Within r²SCAN, a Zn atom (bonded to 5 O; 3.16 Å from the defect) at an O vacancy holding one H (charge -1; as H on metal; the missing O was bonded to 2 In and 1 Ga; nearest metals Ga at 1.6 Å, In at 1.7 Å, In at 2.4 Å, Zn at 3.3 Å and Zn at 3.7 Å) in a-InGaZnO (In:Ga:Zn = 5:1:6) (remark: such values missed their lab check; a learned potential made the glass; it may ionize in a larger cell; metals trap two of the electrons, and in HSE06 such forms are almost never as stable as charge +1) is found to have a ⁶⁷Zn quadrupolar coupling constant C_Q of -25.8 MHz and an EFG tensor asymmetry of 0.76.
Within LAK on r²SCAN geometries, heavily doped GaSb (F-43m) with 1.56% substitution of Ga by Mg ([Mg] = 2.7×10²⁰ cm⁻³) (regular array of uncharged dopant atoms, r2SCAN+rVV10-optimized cell of the undoped host, spin-orbit effects omitted) (remark: the same calculation in HSE06 missed its lab check) is found to have an increase in the optical gap ΔEg,opt of 0.312 eV, a free-hole optical mass m_opt of 0.320 m0 and an unscreened Drude plasma energy of 1.09 eV.
Pca2₁ Hf₀.₅Zr₀.₅O₂ with 12.5% Ce on the cation sites ((111)-oriented film at -2% epitaxial strain, biaxial, one Hf₁₄Zr₁₄Ce₄O₆₄ special quasirandom structure, uniform switching through the t-phase) was studied in r²SCAN+rVV10, where its average displacement of the anions with respect to the cations equals 0.563 angstrom and its anion effective charge Z_eff averaged over its displacement equals -1.95 e.
Within rev-vdW-DF2, a 6-atom Ru cluster on bare monoclinic WO3(001) (unreacted with the surface) (remark: the same calculation in r2SCAN+rVV10 missed its lab check; may include a change of the surface itself; the flat form isn't level) is found to have a relative energy of the upright or heaped isomer with respect to the flat-lying isomer of -3.11 eV.
Within r²SCAN+rVV10 on rescaled PBEsol geometries, a hexagonal cobalt(10-12) slab in P6₃/mmc, hexagonal (unreconstructed stepped surface, (10-11) terraces with closely spaced top two planes, edge termination second lowest in PBEsol energy, with 7-fold coordinated Co as its least coordinated atom) (remark: not checked against measurements) is found to have an E_surf of 3.00 J/m2. In experiments on Co (phase not stated), the mean surface energy is 2.282 J/m² (high temperature, printed temperature unit doubtful).
The complex formed by a tungsten dopant on a hafnium site and a hydrogen interstitial in HZO in Pc, monoclinic (polar orthorhombic phase, Hf and Zr in alternate (001) planes, charge +1, C1 symmetry, local vibrational mode: the 3rd highest of 3, a bend or wag of H across its bond to O) was studied in RPBE at r²SCAN's lattice (remark: may lie within the host's longitudinal optical band), where its harm. freq. equals 797 cm⁻¹.
Within r²SCAN, an O atom (bonded to 1 In, 1 Ga and 2 Zn; 3.03 Å from the defect) at an O vacancy (charge 0; the missing O was bonded to 1 In, 1 Ga and 2 Zn; nearest metals In at 1.5 Å, Zn at 1.8 Å, Ga at 2.0 Å, Zn at 2.5 Å and Ga at 3.6 Å) in a-InGaZnO (In:Ga:Zn = 1:3:2) (remark: such values missed their lab check; a learned potential made the glass) is found to have a nuclear quadrupole coupling constant C_Q of ¹⁷O of 2.72 MHz and an EFG tensor asymmetry of 0.64.
Within DD-r²SCAN + one-dimensional multiphonon theory with HSE06 coupling, a rhodium dopant on a germanium site in rutile germanium oxide (total magnetization (μB): 2 for q = +1, 1 for q = 0) (remark: other routes probably dominate; such values missed their lab check badly, and real capture can be far faster) is found to have a direct multiphonon-emission cross section for valence-band hole capture at room temperature, q = 0 of 2e-20 cm².
Within rev-vdW-DF2, the reaction RhCl(PF3)2* → Rh(PF3)2* + Cl* on Rh(111) precovered with 7.6 CO per nm² (1.57 nm² cell) (remark: this method missed its lab check on clean surfaces' barriers) is found to have an ETS − EIS, with the adsorbed reactant as initial state of 0.21 eV, an Ea,app (from the gas-phase reactant) of -2.35 eV and a transition-state destabilisation relative to the clean surface, both energies referenced to the gas (positive = less stable) of 0.90 eV.
Within ωB97X-D3(BJ), the transition state of the gas-phase abstraction Ti(CH3CH(CH3)O)4 + H → Ti(CH3CH(CH3)O)3(CH3C(CH3)O) + H2 (S = 1/2 pathway) is found to have a bond-breaking C···H distance of 1.22 angstrom, a C–H Mayer BO (bond being broken) of 0.64, an interatomic distance of the nascent H-H bond of 1.11 angstrom and a H-H Mayer bond order (forming bond) of 0.30.
gaseous CHCl (name: chloromethylene) was studied in binary-encounter-Bethe (BEB) theory on G0W0 levels//ωB97X-D3(BJ) (remark: not checked against measurements; a ground state's spin is unsure), where its total electron-impact ionization cross section at 70 eV equals 5.79 Å², its total electron-impact ionization cross section at 100 eV equals 5.57 Å², its total electron-impact ionization cross section at 200 eV equals 4.33 Å², its total electron-impact ionization cross section at 500 eV equals 2.49 Å² and its total electron-impact ionization cross section at 1000 eV equals 1.50 Å².
Within rev-vdW-DF2, cyclo-C(CH₃)CH₂CH₂CH₂CH_ads at the Ir(100) surface (remark: this method missed its lab check on binding energies) is found to have a harmonic free energy of adsorption at 10 Pa and 200 °C of -0.46 eV, a harmonic free energy of adsorption at 10 Pa and 300 °C of -0.17 eV and a harmonic free energy of adsorption at 10 Pa and 400 °C of 0.12 eV.